DFT results

the aqueous cleavage of the B-F bond of [BF3-F]⁻ by water (helped by HF), 3 further explicit waters, etchant at 1 mol/L, direct path with no adduct
functional: ωB97M-V/C-PCM//B3LYP-D4
remark: this method missed its lab check; the change with temperature is unreliable
log10(k_Eyring/s⁻¹) per bond at 80 °C with 1 mol/L etchant: -9.0

aqueous Si–C bond cleavage by H2O, assisted by NH3, in the low-k organosilicate model cluster Si(OH)2F-CH3, 3 additional explicit water molecules, 1 M etchant, associative mechanism
functional: r²SCAN-D4/SMD//B3LYP-D4
remark: this method missed its lab check; the change with temperature is unreliable
log10(k_Eyring/s⁻¹) per bond at 80 °C with 1 mol/L etchant: -8.9

aqueous cleavage of the Ge-Si bond of GeH2-Si on an edge of a ten-atom cage cut from silicon and capped with H, as on a (100) face, with Si elsewhere (a cluster model of SiGe) by OH⁻, with 3 extra water molecules treated explicitly, 1 mol L⁻¹ etchant, direct pathway involving no adduct
functional: r²SCAN-D4/SMD//B3LYP-D4
remark: this method missed its lab check; the change with temperature is unreliable; ωB97M-V's barriers for Ge and SiGe are far above those from measured etch rates
log10(k_Eyring/s⁻¹) per bond at 80 °C with 1 mol/L etchant: -4.0

HF-mediated W–O bond scission in the WO3 model cluster WO2(OH)-OWO2OH in water, 1 M etchant, 4 more waters treated explicitly, bond from the metal to the incoming group forms first
functional: r²SCAN-D4/SMD//B3LYP-D4
remark: this method missed its lab check; the change with temperature is unreliable; the metal has fewer neighbors than in many solids, so may react far more easily than its film; the metal may hold too few waters; ωB97M-V's barriers on metals are below measured ones; forms with a further bridge, which can be much lower, were left out
log10(k_Eyring/s⁻¹) per bond at 80 °C with 1 mol/L etchant: 4.9

water-induced Sc–O bond scission in aqueous Sc(OH)2(H2O)-OSc(OH)2(H2O) (a molecular model of Sc2O3), hydrolytic cleavage in neat water with 3 additional explicit waters
functional: LC-ωPBE-D3(BJ)/SMD//B3LYP-D4
remark: this method missed its lab check; the change with temperature is unreliable; the metal has fewer neighbors than in many solids, so may react far more easily than its film; the metal may hold too few waters; ωB97M-V's barriers on metals are below measured ones; forms with a further bridge, which can be much lower, were left out
log10(k_Eyring/s⁻¹) per bond at 80 °C in pure water: 7.6
log10(k_Eyring/s⁻¹) per bond at 160 °C in pure water: 8.4

water-induced Si–O bond rupture in a low-κ organosilicate modeled as a Si(CH3)(OH)2-OSiH3 cluster in aqueous solution, +2 explicit H2O, pure H2O, associative
functional: r²SCAN-D4/SMD//B3LYP-D4
remark: this method missed its lab check; the change with temperature is unreliable
log10(k_Eyring/s⁻¹) per bond at 80 °C in pure water: -3.5
log10(k_Eyring/s⁻¹) per bond at 160 °C in pure water: -2.4

water-induced Ge–O bond scission in aqueous Ge(SiH3)3-OH (a molecular model of SiGe), direct mechanism in pure water, no adduct, 3 extra explicit H2O
functional: ωB97M-V/C-PCM//B3LYP-D4
remark: this method missed its lab check; the change with temperature is unreliable
log10(k_Eyring/s⁻¹) per bond at 80 °C in pure water: -4.7
log10(k_Eyring/s⁻¹) per bond at 160 °C in pure water: -3.0

SiH2(OH)-SnH3 + HO2⁻ reaction in aqueous solution (Si–Sn bond oxidation, SiGeSn cluster model), 3 extra explicit H2O, [etchant] = 1 M, multistep oxidation pathway
functional: ωB97M-V/C-PCM//B3LYP-D4
remark: this method missed its lab check; the change with temperature is unreliable
log10(k_Eyring/s⁻¹) per bond at 80 °C with 1 mol/L etchant: 8.0

reaction of the HF2⁻ anion with SiH2(OH)–SnH3 (model compound for SiGeSn) that cleaves the Si–Sn linkage in water, 3 additional explicit water molecules, 1 M etchant, associative mechanism
functional: ωB97M-V/C-PCM//B3LYP-D4
remark: this method missed its lab check; the change with temperature is unreliable; rough, as its top isn't a saddle
log10(k_Eyring/s⁻¹) per bond at 80 °C with 1 mol/L etchant: 5.4

Hf–O bond cleavage by HCl in the hafnium silicate cluster model Hf(OH)3-OSi(OH)3 in aqueous solution, 3 additional explicit water molecules, 1 M preassociated etchant, incoming ligand binds to the metal first
functional: ωB97M-V/SMD//B3LYP-D4
remark: this method missed its lab check; the change with temperature is unreliable; the metal has fewer neighbors than in many solids, so may react far more easily than its film; the metal may hold too few waters; ωB97M-V's barriers on metals are below measured ones; forms with a further bridge, which can be much lower, were left out
log10 of the pseudo-first-order Eyring rate constant per bond in s⁻¹ at 80 °C and 1 mol/L preassociated etchant: 2.4

the aqueous cleavage of the Si-N bond of Si(SiH3)3-NHSiH3 (a cluster model of silicon-rich nitride) by HF, 3 further explicit waters, etchant at 1 mol/L, associative path
functional: ωB97M-V/C-PCM//B3LYP-D4
remark: this method missed its lab check; the change with temperature is unreliable; ωB97M-V's Si-N barriers are far below those from measured etch rates
log10(k_Eyring/s⁻¹) per bond at 80 °C with 1 mol/L etchant: 2.3

the aqueous cleavage of the Ga-N bond of GaF2(H2O)-NHGa(OH)2(H2O) (a cluster model of GaN) by acid hydrolysis with H3O⁺, 3 further explicit waters, etchant at 1 mol/L, hydrolysis
functional: PBE0-D3(BJ)/SMD//B3LYP-D4
remark: this method missed its lab check; the change with temperature is unreliable; the metal has fewer neighbors than in many solids, so may react far more easily than its film; the metal may hold too few waters; ωB97M-V's barriers on metals are below measured ones; forms with a further bridge, which can be much lower, were left out
log10(k_Eyring/s⁻¹) per bond at 80 °C with 1 mol/L etchant: 2.5
log10(k_Eyring/s⁻¹) per bond at 160 °C with 1 mol/L etchant: 2.3

the aqueous cleavage of the Ge-H bond of GeH2(GeH3)-H (a cluster model of germanium) by F⁻ with NH4⁺, 3 further explicit waters, etchant at 1 mol/L, its parts already together, direct path with no adduct
functional: ωB97M-V/C-PCM//B3LYP-D4
remark: this method missed its lab check; the change with temperature is unreliable; ωB97M-V's barriers for Ge and SiGe are far above those from measured etch rates
log10 of the pseudo-first-order Eyring rate constant per bond in s⁻¹ at 80 °C and 1 mol/L preassociated etchant: -11.2

Si-C bond rupture in the SiF3-C2H5 model cluster by F⁻(aq), representing a pristine or plasma-processed low-k film, 3 additional explicit water molecules, 1 M etchant, associative mechanism
functional: ωB97M-V/C-PCM//B3LYP-D4
remark: this method missed its lab check; the change with temperature is unreliable
log10(k_Eyring/s⁻¹) per bond at 80 °C with 1 mol/L etchant: -6.3

the aqueous cleavage of the Si-O bond of Si(CH2CH2CF3)(OH)2-OSiH3 (a cluster model of a low-k film or a silane's monolayer) by water (helped by H3PO4), 3 further explicit waters, etchant at 1 mol/L, associative path
functional: ωB97M-V/C-PCM//B3LYP-D4
remark: this method missed its lab check; the change with temperature is unreliable
log10(k_Eyring/s⁻¹) per bond at 80 °C with 1 mol/L etchant: -4.6
log10(k_Eyring/s⁻¹) per bond at 160 °C with 1 mol/L etchant: -3.8

the aqueous cleavage of the Si-N bond of SiF3-NHSi(CH3)3 (a cluster model of SiCN) by HF2⁻, 3 further explicit waters, etchant at 1 mol/L, associative path
functional: LC-ωPBE-D3(BJ)/SMD//B3LYP-D4
remark: this method missed its lab check; the change with temperature is unreliable; ωB97M-V's Si-N barriers are far below those from measured etch rates
log10(k_Eyring/s⁻¹) per bond at 80 °C with 1 mol/L etchant: 6.0